Computed values

Within MACE-MPA-0 (machine-learned potential), cubic TiRhCoCu (F-43m) (remark: without LO-TO splitting) is found to have a top optical phonon of 221 cm-1. Within EAM (force field), trigonal Ag8Cu (P-3m1) is found to have an elastic constant C44 of 27.31 GPa, a Poisson's ratio (Hill average) of 0.365, a longitudinal speed of sound in a polycrystal of 3.826 km/s, a transverse speed of sound in a polycrystal of 1.765 km/s and an elastic Debye temperature of 231.9 K. Within r²SCAN, tetragonal Fe3Pt2Co3 (P-4m2) is found to have a density of 12.10 g/cm³, a mean distance to the nearest neighbour of 2.578 Å, a lattice constant a of 3.645 Å, a lattice constant c of 7.588 Å and a mean distance from the Co site to its 12 nearest neighbours of 2.605 Å. Within GGA-PBEsol, tetragonal FePt6Ni (P4/mmm) (-1% biaxial strain in the (001) plane) is found to have a volume of 14.0 Å³/atom. cubic Cu3PS4 (P-43m) was studied in GGA-PBEsol, where its bulk modulus equals 96 GPa. CF4 phase II (at 3 GPa) was studied in HSE06+D3, where its mean electron mass equals 0.64 m_e. rhombohedral PbZrO3 (R3c) was studied in HSE, where its calculated band gap equals 4.10 eV. Within HSE, orthorhombic SnPb2TeO4Br2 (Amm2) (+2.4% biaxial strain in the (100) plane) is found to have a longest distance from Te to its first shell of neighbours of 1.995 Å and a strain normal to the (100) plane of -0.848 %.